According to SevenNet-0 (machine-learned potential), SrPbO2 (space group P4/mmm) has a mixing enthalpy with respect to Fm-3m SrO and Fm-3m PbO of -4.684 meV/atom.